Simulation summary

crystal & system & method & remark & ETS(covered) − ETS(clean), both relative to the gas phase [eV] \\
\hline
Mo(CO)₆* + O* → Mo(CO)₅* + CO₂* on Mo(110) (4.6 O/nm² precoverage) & periodic surface cell of 1.75 square nanometres & r²SCAN+rVV10//rev-vdW-DF2 & the same calculation in rev-vdW-DF2 missed its lab check on clean surfaces' barriers; the barrier may be too high, as the path starts above the reactants' lowest state; the clean surface's cell may differ in width & 0.73 \\
RuO₂* → RuO* + O* on Ru(0001) with 3.9 × 10¹⁴ O atoms/cm² present beforehand & periodic surface cell of 1.02 square nanometres & optB88-vdW//rev-vdW-DF2 & the same calculation in rev-vdW-DF2 missed its lab check on clean surfaces' barriers; the layer rearranges into a higher form than its reference, and a lower one may exist; the clean surface was searched harder than the layer & 0.98 \\